We ran r²SCAN on Ni interstitial in a-Zn$_2$SiO$_4$ (Fermi level at the middle of the band gap) (remark: not checked against measurements; a learned potential made the glass) and found that its ground-state charge state is 2 e. We ran PBEsol on r2SCAN geometries on an interstitial Rh atom in amorphous SiOC with 9% C and no H (Fermi level at the middle of the band gap) (remark: not checked against measurements; the glass is a bond-switching model) and found that its ground-state charge state is 0.00 e. We ran DD-PBE0 on r2SCAN geometries on Ge interstitial in a-In$_2$O$_3$ (Fermi level at the middle of the band gap) (remark: not checked against measurements; a learned potential made the glass; the cell was lower at charge +3, which isn't counted) and found that its ground-state charge state is 4 e. When an extra Y atom in amorphous HfO2 (Fermi level at mid-gap) is calculated with DD-PBE0 on r2SCAN geometries (remark: not checked against measurements; a learned potential made the glass), the ground-state charge state is 3 e. We ran DD-PBE0 on r2SCAN geometries on Ir interstitial in a-SnO$_2$ (Fermi level at the middle of the band gap) (remark: not checked against measurements; a learned potential made the glass; no lower charge was tried; the cell was lower at charge 0, +1, +2 and +3, which isn't counted; charge or spin leaves the guest in some cells; an electronic state is unsure) and found that its ground-state charge state is -1 e. When palladium interstitial at the extrinsic Frank partial in Si (Fd$\bar{3}$m, cubic) (Burgers vector 1/3⟨111⟩, line along ⟨110⟩, fault plane (111), core structure: 5/7 ring, with every atom fourfold, one defect per 15.4 Å of line) is calculated with HSE06 on r2SCAN geometries (remark: not checked against measurements), the equilibrium charge state q at the dislocation core for E$_F$ = E$_{VBM}$ + E$_g$/2 is 0.00 e and the most stable charge state in the bulk with the Fermi level at mid-gap is 0.00 e. We ran HSE06 on r2SCAN geometries on interstitial H at the In core of the 90° Shockley partial in InP (F-43m) (Burgers vector 1/6⟨112⟩, line along ⟨110⟩, glide plane (111), core structure: glide set, with the double-period reconstruction, one defect per 16.7 Å of line) (remark: not checked against measurements) and found that its ground-state charge of the core-segregated defect, Fermi level 64% of the gap above the valence band edge is 1 e, its equilibrium charge state q in the bulk for E$_F$ = E$_{VBM}$ + 64% of E$_g$ is 1 e and its Fermi level above the bulk VBM at which the defect in the bulk changes between charge states +1 and -1 is 1.33 eV. We ran HSE06 on r2SCAN geometries on interstitial hydrogen at the 30° Shockley partial with an phosphorus core in gallium phosphide GaP (F$\bar{4}$3m, cubic) (Burgers vector 1/6⟨112⟩, line along ⟨110⟩, glide plane (111), core structure: glide set, with its core atoms paired along the line, one defect per 15.4 Å of line) (remark: not checked against measurements) and found that its equilibrium charge state q at the dislocation core for E$_F$ = E$_{VBM}$ + E$_g$/2 is -1 e, its most stable charge state in the bulk with the Fermi level at mid-gap is 1 e and its Fermi level above the bulk VBM at which the defect in the bulk changes between charge states +1 and -1 is 1.30 eV. We ran HSE06 on r2SCAN geometries on substitutional Si on the As site at the Al-core 90° Shockley partial in aluminum arsenide AlAs (F$\bar{4}$3m, cubic) (Burgers vector 1/6⟨112⟩, line along ⟨110⟩, glide plane (111), core structure: glide set, with the double-period reconstruction, one defect per 16.1 Å of line) (remark: not checked against measurements) and found that its equilibrium charge state q at the dislocation core for E$_F$ = E$_{VBM}$ + E$_g$/2 is 1 e, its most stable charge state in the bulk with the Fermi level at mid-gap is -1 e and its Fermi level above the bulk VBM at which the defect in the bulk changes between charge states 0 and -1 is 0.29 eV. We ran HSE06 on r2SCAN geometries on Ni interstitial in a-Al$_2$SiO$_5$ (Fermi level at the middle of the band gap) (remark: not checked against measurements; a learned potential made the glass) and found that its ground-state charge state is 1 e. When interstitial W in a-SiCN:H with 39 at.% H (Fermi level at the middle of the band gap) is calculated with HSE06 on r2SCAN geometries (remark: not checked against measurements; the glass is a bond-switching model; no lower charge was tried), the ground-state charge state is 0.00 e. When an extra Ir atom in amorphous SiO2 with one OH group to six Si (Fermi level at mid-gap) is calculated with PBEsol on r2SCAN geometries (remark: not checked against measurements; the glass is a bond-switching model), the ground-state charge state is 0.00 e. We ran HSE06 on r2SCAN geometries on Ti interstitial in a-AlN (Fermi level at the middle of the band gap) (remark: not checked against measurements; a learned potential made the glass; an electronic state is unsure) and found that its ground-state charge state is 1 e. We ran HSE06 on r2SCAN geometries on an extra platinum atom in fluorosilicate glass (SiOF) with F content of 7% (Fermi level at the middle of the band gap) (remark: not checked against measurements; the glass is a bond-switching model) and found that its ground-state charge state is 0.00 e. We ran DD-PBE0 on r2SCAN geometries on an extra Ir atom in PSG with P:Si = 1:8 (Fermi level at the middle of the band gap) (remark: not checked against measurements; the glass is a bond-switching model) and found that its ground-state charge state is 0.00 e.